With B2GP-PLYP-D3(BJ)//ωB97X-D3(BJ), we obtain for the gas-phase dissociative electron attachment e⁻ + CMe2 → CMe + CH3⁻ (remark: not checked against measurements; a ground state's spin is unsure) a thermochemical reaction threshold ΔE(0 K) of 3.48 eV. Calculations on the gas-phase DI channel e⁻ + CoF3 → 2e⁻ + CoF2⁺ + F with B2GP-PLYP-D3(BJ)//ωB97X-D3(BJ) (remark: not checked against measurements) yield a thermochemical reaction threshold ΔE(0 K) of 14.11 eV. Calculations on the gas-phase DI channel e⁻ + CF3CO → 2e⁻ + CF2CO⁺ + F (parent molecule: trifluoroacetyl radical) with PBE0-D3(BJ)//ωB97X-D3(BJ) (remark: not checked against measurements) yield a thermochemical reaction threshold ΔE(0 K) of 13.06 eV. Calculations on the gas-phase DI process e⁻ + MnCl(CO)2 → 2e⁻ + MnCl(CO)⁺ + CO with PBE0-D3(BJ)//ωB97X-D3(BJ) (remark: not checked against measurements) yield a thermochemical reaction threshold ΔE(0 K) of 8.01 eV. With PBE0-D3(BJ)//ωB97X-D3(BJ), we obtain for the gas-phase ion-pair formation e⁻ + Ge(O)Me2 → GeMe2⁺ + O⁻ + e⁻ (remark: not checked against measurements) a thermochemical reaction threshold ΔE(0 K) of 11.05 eV. With PBE0-D3(BJ)//ωB97X-D3(BJ), we obtain for dissociative electron attachment to gas-phase IrCl3Br yielding Cl⁻ and IrCl2Br (remark: not checked against measurements; a ground state's spin is unsure) a thermochemical reaction threshold ΔE(0 K) of -1.20 eV. With ωB97M-V//ωB97X-D3(BJ), we obtain for the NO⁻ + Co(CO)2(OH2) fragmentation channel in DEA to gaseous Co(CO)2(NO)(OH2) (remark: not checked against measurements; spin-contaminated) a thermochemical reaction threshold ΔE(0 K) of 1.63 eV. With B2GP-PLYP-D3(BJ)//ωB97X-D3(BJ), we obtain for the gas-phase dissociative ionization e⁻ + Sn(hmds) → Sn + hmds⁺ (rearranged) + 2 e⁻ (hmds: bis(trimethylsilyl)amido) (remark: not checked against measurements; an atom's spin-orbit lowering may be too small) a thermochemical reaction threshold ΔE(0 K) of 8.97 eV. With r²SCAN-D4//ωB97X-D3(BJ), we obtain for the gas-phase ion-pair formation e⁻ + allyl → CH2=C=CH2⁺ + H⁻ + e⁻ (parent molecule: allyl radical) (remark: not checked against measurements) a thermochemical reaction threshold ΔE(0 K) of 11.19 eV. With ωB97M-V//ωB97X-D3(BJ), we obtain for the gas-phase dissociative ionization e⁻ + GeEt3 → GeEt2 + C2H5⁺ + 2 e⁻ (remark: not checked against measurements) a thermochemical reaction threshold ΔE(0 K) of 9.87 eV. Calculations on dissociative electron capture by gaseous GaF2Br to give GaFBr⁻ and atomic fluorine with CCSD(T)//ωB97X-D3(BJ) (remark: not checked against measurements) yield a thermochemical reaction threshold ΔE(0 K) of 2.17 eV. With PBE0-D3(BJ)//ωB97X-D3(BJ), we obtain for the gas-phase dissociative ionization e⁻ + CF2 → CF + F⁺ + 2 e⁻ a thermochemical reaction threshold ΔE(0 K) of 22.67 eV. With r²SCAN-D4//ωB97X-D3(BJ), we obtain for dissociative electron attachment to gas-phase GaH2(NH2) yielding H⁻ and GaH(NH2) (remark: not checked against measurements) a thermochemical reaction threshold ΔE(0 K) of 2.69 eV. Calculations on the gas-phase dissociative electron attachment e⁻ + Si(OMe)2(OiPr) → Si(OMe)(OiPr) + OCH3⁻ with r²SCAN-D4//ωB97X-D3(BJ) (remark: not checked against measurements) yield a thermochemical reaction threshold ΔE(0 K) of 1.50 eV. With ωB97M-V//ωB97X-D3(BJ), we obtain for the gas-phase dissociative electron attachment e⁻ + Ru(NMe2)3 → Ru(NMe2)2⁻ + NMe2 (remark: not checked against measurements; a ground state's spin is unsure) a thermochemical reaction threshold ΔE(0 K) of 1.98 eV. Calculations on the gas-phase dissociative ionization e⁻ + Sn(tBu)(NMe2)3 → Sn(NMe2)3⁺ + tBu + 2 e⁻ with ωB97M-V//ωB97X-D3(BJ) (remark: not checked against measurements) yield a thermochemical reaction threshold ΔE(0 K) of 8.57 eV. Calculations on the gas-phase ion-pair formation e⁻ + WF3Cl → WF2Cl⁺ + F⁻ + e⁻ with B2GP-PLYP-D3(BJ)//ωB97X-D3(BJ) (remark: not checked against measurements; a ground state's spin is unsure) yield a thermochemical reaction threshold ΔE(0 K) of 10.15 eV. Calculations on the gas-phase DI channel e⁻ + SiHFClBr → 2e⁻ + SiHFCl⁺ + Br with CCSD(T)//ωB97X-D3(BJ) (remark: not checked against measurements) yield a thermochemical reaction threshold ΔE(0 K) of 12.10 eV. Calculations on the polar dissociation of an isolated YCl3(NH3) molecule to YCl3⁻ and NH3⁺ by electron impact with ωB97M-V//ωB97X-D3(BJ) (remark: not checked against measurements) yield a thermochemical reaction threshold ΔE(0 K) of 10.13 eV. With ωB97M-V//ωB97X-D3(BJ), we obtain for the gas-phase ion-pair dissociation e⁻ + TaOF → TaO⁺ + F⁻ + e⁻ (remark: not checked against measurements; spin-contaminated) a thermochemical reaction threshold ΔE(0 K) of 10.64 eV. With B2GP-PLYP-D3(BJ)//ωB97X-D3(BJ), we obtain for the gas-phase dissociative ionization e⁻ + AlMe2(iBu) → AlMe2 + iBu⁺ (rearranged) + 2 e⁻ (remark: not checked against measurements) a thermochemical reaction threshold ΔE(0 K) of 9.76 eV. Calculations on the gas-phase dissociative electron attachment e⁻ + HfF2(OH)2 → HfF(OH)2⁻ + F with CCSD(T)//ωB97X-D3(BJ) (remark: not checked against measurements) yield a thermochemical reaction threshold ΔE(0 K) of 6.17 eV. Calculations on the OH⁻ + Mg(OH) fragmentation channel in DEA to gaseous Mg(OH)2 with PBE0-D3(BJ)//ωB97X-D3(BJ) (remark: not checked against measurements) yield a thermochemical reaction threshold ΔE(0 K) of 2.83 eV. Calculations on the gas-phase dissociative electron attachment e⁻ + RhCp(C2Me2) → RhCp⁻ + MeC≡CMe (C2Me2: 2-butyne) with ωB97M-V//ωB97X-D3(BJ) (remark: not checked against measurements) yield a thermochemical reaction threshold ΔE(0 K) of 1.79 eV. With r²SCAN-D4//ωB97X-D3(BJ), we obtain for the gas-phase dissociative electron attachment e⁻ + SiMe2(SH) → SiMe2 + SH⁻ (remark: not checked against measurements) a thermochemical reaction threshold ΔE(0 K) of 0.93 eV. Calculations on the gas-phase dissociative electron attachment e⁻ + Ge(SiH3)2 → Ge(SiH3)⁻ + SiH3 with CCSD(T)//ωB97X-D3(BJ) (remark: not checked against measurements) yield a thermochemical reaction threshold ΔE(0 K) of 0.82 eV. With PBE0-D3(BJ)//ωB97X-D3(BJ), we obtain for the gas-phase dissociative electron attachment e⁻ + Zn(OH)(Me-amd) → Zn(OH)⁻ + Me-amd (Me-amd: N,N'-dimethylacetamidinato) (remark: not checked against measurements) a thermochemical reaction threshold ΔE(0 K) of 2.03 eV. Calculations on the gas-phase dissociative ionization e⁻ + BMe(OMe) → B(OMe) + CH3⁺ + 2 e⁻ with CCSD(T)//ωB97X-D3(BJ) (remark: not checked against measurements) yield a thermochemical reaction threshold ΔE(0 K) of 12.08 eV. Calculations on the gas-phase dissociative electron attachment e⁻ + SbH2(NEtMe) → SbH2⁻ + NEtMe with B2GP-PLYP-D3(BJ)//ωB97X-D3(BJ) (remark: not checked against measurements) yield a thermochemical reaction threshold ΔE(0 K) of 0.78 eV. Calculations on the gas-phase dissociative electron attachment e⁻ + Si(OMe)2(OEt) → Si(OMe)2 + OEt⁻ with r²SCAN-D4//ωB97X-D3(BJ) (remark: not checked against measurements) yield a thermochemical reaction threshold ΔE(0 K) of 1.37 eV. With CCSD(T)//ωB97X-D3(BJ), we obtain for the gas-phase EI fragmentation pathway SiF3(NCO) + e⁻ → SiF2(NCO) + F⁺ + 2e⁻ (remark: not checked against measurements) a thermochemical reaction threshold ΔE(0 K) of 24.39 eV. Calculations on the gas-phase DI channel e⁻ + CClI2 → 2e⁻ + CClI⁺ + I with ωB97M-V//ωB97X-D3(BJ) (remark: not checked against measurements) yield a thermochemical reaction threshold ΔE(0 K) of 10.30 eV.